Formula	Space group	Case	Method	Remark	Result
Cl–Si(100)(2×1) with one Si–Cl bond per dimer atom	-	C atom (in C4H8O; bonded to 2 H and 2 C; one of 2 alike) of reacted butanal (inserted into a surface Si-Si bond), adsorbed at a surface density of 0.85 × 10¹⁴ per cm²	PBEsol ΔSCF on r²SCAN+rVV10 geometries	not checked against measurements; other products may be lower	core-level C 1s binding-energy shift (relative to C bonded to 2 H and 2 C in gaseous butanal, 1.52 and 1.52 Å from its heavy neighbours) -1.18 eV
Ni3Al	Pm-3m	H migration by the interstitial mechanism, at the highest saddle for diffusion in three dimensions, H next to 2 Ni and 1 Al	r²SCAN	run without spin, though r2SCAN would give the crystal moments	vibrational energy ħω of H in the fixed host (lower of two modes across the path) 150 meV; vibrational energy ħω of H in the fixed host (higher of two modes across the path) 263 meV
Cl-adsorbed Al(100) (θ = 3.1 Cl/nm², initially adsorbate-free surface)	-	1.27 nm² surface cell	r²SCAN+rVV10	a rebuilt layer, which a real surface needn't reach; from a provisional projection	mean Cl-Al ICOHP (added Cl bonded to 2 Al) -4.36 eV; mean Cl-Al bond order ICOBI (added Cl bonded to 2 Al) 0.54
t-tellurium	-	interstitial hydrogen (Hᵢ)	r²SCAN+rVV10 with HSE06 band edges	an unsure finite-size correction; spin-orbit coupling matters here, and is left out; a charge may not be stable; this method missed its lab check	transition level above valence band (+1/-1) 0.53 eV; transition level below conduction band (+1/-1) 0.08 eV